First-principles data

Formula; Space group; System; Method; Remark; Surface energy [J/m2]; experimental value
hexagonal ZnAg₃ intermetallic; No. 194; (0001)-oriented surface, 6.9 Å thick layer; DFT-PBEsol; -; 1.0; -
rhombohedral NbSiC₂; No. 160; (11-20)-oriented surface, 9.6 Å thick layer; DFT-PBEsol; -; 1.9; -
monoclinic ZnSnO₃ (zinc tin oxide); No. 12; (100)-oriented surface, 19.0 Å thick layer; PBE+D3(BJ); doubtful: it includes the strain energy of another functional's geometry; 0.9; -
rhombohedral ordered SnS₀.₅Se₀.₅; No. 166; (11-20)-oriented surface, 4.2 Å thick layer; PET-MAD-S 1.6 (machine-learned potential); -; 0.1; -
tetragonal LaAlO₃ (lanthanum aluminum oxide); No. 140; (100)-oriented surface, 8.1 Å thick layer; DFT (LDA); doubtful: it includes the strain energy of another functional's geometry; 1.6; -
monoclinic SnGe₂N₄; No. 11; (010)-oriented surface, 8.0 Å thick layer; SCAN; doubtful: it includes the strain energy of another functional's geometry; 1.9; -
tetragonal LaRu₂P₂ (lanthanum ruthenium phosphide); No. 139; (101)-oriented surface, 7.6 Å thick layer; PET-MAD-S 1.6 (machine-learned potential); -; 1.6; -
trigonal AlGa₂AsSb₂; No. 156; (11-20)-oriented surface, 8.5 Å thick layer; SCAN; doubtful: it includes the strain energy of another functional's geometry; 0.6; -
tetragonal ZrS (zirconium sulfide); No. 129; (110)-oriented surface, 5.1 Å thick layer; RPBE; doubtful: it includes the strain energy of another functional's geometry; 0.4; -
vacancy-ordered double perovskite HfCs₂Cl₆; -; (111)-oriented surface, 5.9 Å thick layer; SevenNet-l3i5 (machine-learned potential); -; 0.0; -
zincblende ZnSe; -; (110)-oriented surface, 12.2 Å thick layer; DFT-PBE; -; 0.3; surface energy = 0.6 J/m² ((110) face, fracture energy, fracture experiments)
tetragonal ordered PbS₀.₂₅Se₀.₇₅; No. 123; (110)-oriented surface, 15.1 Å thick layer; r2SCAN+rVV10; doubtful: it includes the strain energy of another functional's geometry; 0.4; -
B3 AlSb; -; (110)-oriented surface, 10.9 Å thick layer; PBEsol+D3; -; 0.8; -
cubic SnS₂ (tin sulfide); No. 227; (001)-oriented surface, 10.6 Å thick layer; DFT-PBE; -; 0.3; -
θ-TaN; -; (11-20)-oriented surface, 7.3 Å thick layer; DFT-PBEsol; -; 3.5; -
cubic Fe; No. 225; (001)-oriented surface, 6.8 Å thick layer; DFT-r2SCAN; doubtful: it includes the strain energy of another functional's geometry; 3.6; Fe (phase not stated): mean surface energy = 2.1 J/m² (generally measured just below melting point)
monoclinic AlB₃N₂P₂; No. 8; (010)-oriented surface, 7.6 Å thick layer; MACE-MPA-0 (machine-learned potential); -; 0.7; -
tetragonal PbF₂ (lead fluoride); No. 92; (001)-oriented surface, 12.1 Å thick layer; optB86b-vdW; doubtful: it includes the strain energy of another functional's geometry; 0.5; -
orthorhombic W₂MoSi₆ (tungsten molybdenum silicide); No. 69; (010)-oriented surface, 7.9 Å thick layer; DFT-PBE; -; 2.4; -
rhombohedral ordered InP₀.₅Sb₀.₅; No. 166; (11-20)-oriented surface, 4.0 Å thick layer; PBE+D4; doubtful: it includes the strain energy of another functional's geometry; 0.6; -
hexagonal MoRuN₂ (molybdenum ruthenium nitride); No. 194; (11-20)-oriented surface, 5.7 Å thick layer; PET-OMat-S (machine-learned potential); -; 1.6; -
ε-FeSi-type NiSi; -; (001)-oriented surface, 11.2 Å thick layer; DFT-PBE; doubtful: it includes the strain energy of another functional's geometry; 0.7; -
α-cristobalite GeO2; P41212; (100) surface, 9.9 Å film; DFT-PBE; doubtful: it includes the strain energy of another functional's geometry; 0.5; -
monoclinic Pt₃Pd₂ intermetallic; No. 12; (001)-oriented surface, 13.1 Å thick layer; EAM (force field); -; 2.0; -